{"compound": "WV6N7", "space_group": "R-3", "method": "PET-OMat-S (machine-learned potential)", "remark": "without LO-TO splitting", "maximum zone-center phonon frequency (no LO-TO splitting) [cm^-1]": 701}
{"compound": "InGaPSb", "space_group": "Pmm2", "method": "DFT-PBEsol", "length of lattice vector a [Å]": 4.185, "b lattice parameter [Å]": 4.251, "lattice parameter c [Å]": 6.035, "crystal density [g/cc]": 5.217, "mean nearest-neighbour distance [Å]": 2.518}
{"compound": "Si₂CGe", "space_group": "R3m", "system": "+1.6% biaxial strain in the (0001) plane, other dimensions held", "method": "GFN1-xTB (tight binding)", "density of states within about 0.2 eV of the Fermi energy [states/eV per atom]": 0.088, "strain-induced change in total energy [meV/atom]": 5.693, "average of the two in-plane principal stresses (tension taken as positive) [GPa]": 3.376}
{"compound": "ZrSSe", "system": "sheet, -1.5% biaxial strain in its plane", "method": "GFN1-xTB (tight binding)", "computed electronic band gap [eV]": 0.7}
{"compound": "Ti₄Ni₃P₈", "space_group": "P-4m2", "method": "DFT-PBEsol", "computed electronic band gap [eV]": 0.0}
{"compound": "GaAlN₂", "space_group": "P3m1", "system": "P3m1 order with 17% unlike pairs", "method": "DFT-PBE", "energy difference ΔE with respect to the P3m1 arrangement having 33% dissimilar-atom pairs [meV/atom]": -0.880}
{"compound": "Mg₃ZnO₄", "space_group": "Cmmm", "system": "+1.2% biaxial strain in the (001) plane", "method": "DFT-PBEsol", "static ε_r": 14}
{"compound": "SnGeScSb₃Te₈", "space_group": "Pm", "method": "DFT-PBE", "average volume per atom [Å³/atom]": 32}
{"compound": "CoBC", "space_group": "P-6m2", "method": "DFT-PBEsol", "density of states within about 0.2 eV of the Fermi energy [states/eV per atom]": 1.055, "average band velocity magnitude at E_F [10⁵ m/s]": 1.847, "degree of spin polarisation around E_F [%]": -86.95, "highest spin moment of any atom [μ_B]": 1.572}
{"compound": "NaTaO₃", "space_group": "R-3", "method": "HSE06@PBE", "computed electronic band gap [eV]": 6.7, "observed": "NaTaO3 (perovskite): band gap 4.0 eV (undoped photocatalyst)"}
{"compound": "AlB₅N₆", "space_group": "P-6m2", "method": "PBE+D3(BJ)", "average volume per atom [Å³/atom]": 10}
{"compound": "Zr2NbCN2", "space_group": "I4mm", "method": "DFT-PBEsol", "crystal density [g/cc]": 7.497, "mean nearest-neighbour distance [Å]": 2.229, "length of lattice vector a [Å]": 3.203, "average nearest-neighbor distance at the 6-coordinate Zr site [Å]": 2.272}
{"compound": "In₂SeS", "space_group": "Pm", "method": "HSE06@PBE", "computed electronic band gap [eV]": 1.1}
{"compound": "VSnS4", "space_group": "C2/m", "method": "PBE+D3(BJ)", "average volume per atom [Å³/atom]": 20}
{"compound": "InScN₂", "space_group": "P-4m2", "system": "-0.5% biaxial strain in the (001) plane", "method": "GW (G0W0 from PBE)", "computed min. direct gap [eV]": 2.724}
{"compound": "Rb₂PdTe₂", "space_group": "Immm", "system": "+3% biaxial strain in the (001) plane", "method": "DFT (LDA)", "average volume per atom [Å³/atom]": 34}